Calculated properties

Crystal & Space group & Case & Functional & Remark & Result \\
\hline
(1 0 0) NiGa surface & Pm-3m, no. 221 & 17.3 Å slab, with a stepped cut in a cell of 4.07 × 4.07 Å, for the Ni atom 1.28 Å below the outermost atom & DFT-r2SCAN & r2SCAN probably overstates the clean faces' magnetism & Bader effective charge Q -0.27 e; closest Ni-Ga contact 2.402 Å \\
inward diffusion of C at the W(100) surface & - & 1.2 C atoms/nm², from its most stable site on the surface to that up to 2.15 Å deep & RPBE on rescaled rev-vdW-DF2 geometries & the same calculation in rev-vdW-DF2 missed its lab check & overall activation energy (no ZPE) 2.70 eV \\
SnO2 in non-crystalline form & - & reaction Sn-O + NH3 → Sn-NH2 + H-O of one molecule with one Sn-O bond, at one 2.01 Å bond picked for a low transition state, with the attacked Sn bonded to 6 O, and the leaving O to 3 Sn at angles of 132° and 138° to the bond, with the molecule beside it, before it reacts & r2SCAN+rVV10 & a learned potential made the glass; other bonds change too & Sn(attacked)–O(leaving) distance 1.98 Å; r(Sn_attacked–N_molecule) 3.49 Å; N(molecule)–H(transferred) distance 1.02 Å; O(leaving)–H(transferred) distance 2.73 Å \\
Al(CH3)F adsorbed on Pt(111) & - & - & rev-vdW-DF2 & this method missed its lab check; a bond is so stretched that an adsorbate may be little more than its pieces; some starts fell apart, so it may be short-lived & energy of formation from Al(s), CH4(g), HF(g) and H2(g) -3.12 eV \\
wurtzite AlN & P63mc & Zn on Al's site, charge 0, spin 1/2, about C3v symmetry & DFT-HSE06 & - & N↑ − N↓ summed over all Al atoms 0.00 electrons; N↑ − N↓ summed over all N atoms 0.95 electrons; N↑ − N↓ summed over all Zn atoms 0.05 electrons \\
InN & P63mc & wurtzite structure, in tension along [10-10], other stresses relaxed & DFT-r2SCAN & - & lateral strain ε_lat normal to the plane containing the load axis and [-12-10] at 1% longitudinal tensile strain -0.2 %; lateral strain ε_lat normal to the plane containing the load axis and [-12-10] at 2.5% longitudinal tensile strain -0.6 %; lateral strain ε_lat normal to the plane containing the load axis and [-12-10] at 5% longitudinal tensile strain -1.4 %; lateral strain ε_lat normal to the plane containing the load axis and [-12-10] at 7.5% longitudinal tensile strain -2.3 %; lateral strain ε_lat normal to the plane containing the load axis and [-12-10] at 10% longitudinal tensile strain -3.3 %; lateral strain ε_lat normal to the plane containing the load axis and [-12-10] at 12.5% longitudinal tensile strain -4.3 % \\
near-interfacial aluminum vacancy in the Al2O3/Al0.25Ga0.75N(0001) system & - & 3.4 Å into the Al0.25Ga0.75N from interface 1, the Ga face, (0001), of Al0.25Ga0.75N against Al2O3, at a site bonded to 4 N, Fermi level at the VBM of Al0.25Ga0.75N, against fcc Al & DFT-HSE06 & one site in one model; a broken-symmetry spin state; a hybrid's energy for a metal is a doubtful reference; not checked against measurements & defect formation energy E_f for q = +1 8.69 eV \\
bulk Fe & Im-3m & etch reaction Fe(s) + 2 HCl(g) + 2 pyridine(g) → FeCl2(py)2(g) + H2(g) (py = pyridine) & r2SCAN+rVV10 & - & total reaction energy per atom removed -2.05 eV \\